r2SCAN predicts that Ru2IrO5 (Pmn21) has a site magnetic moment (max.) of 0.73 Bohr magnetons.

HSE06 predicts that tetragonal Ra2Fe3O6(O2) (I-42m, no. 121) has a net spin moment of 0.08 μB/atom.

r2SCAN gives monoclinic FeOsO4 (P2/c, no. 13) a modulus of rigidity of 56 GPa and a tensile modulus of 152 GPa.

r2SCAN gives orthorhombic Ti4Ru3Cu3 (Pnma, no. 62) a formation energy of -0.53 eV per atom.

r²SCAN+rVV10 predicts that trigonal InBi2Te (P-3m1, no. 164) has a density of 7.52 g/cm^3, a formation energy ΔE_cp relative to the most competing phases of 37 meV atom⁻¹, a crystal binding energy relative to isolated atoms of 2.75 eV per atom and an electronic DOS g(E_F) of 0.11 per eV per atom.

r2SCAN gives BaCo4N2 (C2/m) (remark: the magnetic order is undecided) a net spin moment of 1.07 μB/atom.

r2SCAN gives monoclinic Al2C (P21/m, no. 11) a V/N of 12.9 Å3/atom.

r²SCAN+rVV10 gives Hf3O7 (C2/m) a formation energy of -3.43 eV per atom.

r2SCAN predicts that monoclinic La2PNSe4 (P21/c, no. 14) has a density of 5.05 g/cm^3, a formation energy ΔE_cp relative to the most competing phases of 141 meV atom⁻¹ and a crystal binding energy relative to isolated atoms of 4.73 eV per atom.

HSE06 gives ZnGe4(NH3)2S9 (I212121) a net spin moment of 0.00 μB/atom.

r2SCAN gives cubic Ti4Fe3Cu (Im-3m, no. 229) a site magnetic moment (max.) of 1.86 Bohr magnetons, a saturation magnetisation μ_0M_s of 0.04 T and an absolute DOS spin polarization at E_F of 27 %.

r²SCAN+U gives NaV4O8 (Cm) a V_avg for complete Na removal of 2.81 V.

r²SCAN+rVV10 predicts that tetragonal Cu2ZnFeAl3Te8 (P-421m, no. 113) has a density of 5.28 g/cm^3, a formation energy ΔE_cp relative to the most competing phases of 37 meV atom⁻¹ and a crystal binding energy relative to isolated atoms of 3.42 eV per atom.

r2SCAN predicts that tetragonal WFe3Pd4 (I4/mmm, no. 139) has a self-consistent anisotropy field B_a at the r2SCAN level of -3.3 T, a self-consistent magnetic hardness factor κ at the r2SCAN level of 0.00, a self-consistent r2SCAN energy-product limit of 0 kJ/m³ and a μ_0M (r2SCAN) of 0.83 T.

r²SCAN+U gives orthorhombic copper metagermanate (Pbcm, no. 57) a site magnetic moment (max.) of 0.71 Bohr magnetons, a saturation magnetisation μ_0M_s of 0.00 T and a FM stabilisation energy against the most favourable competing order of -0.7 meV per magnetic atom.

r2SCAN gives trigonal ScAg2Sn (P3m1, no. 156) a formation energy of -0.35 eV per atom.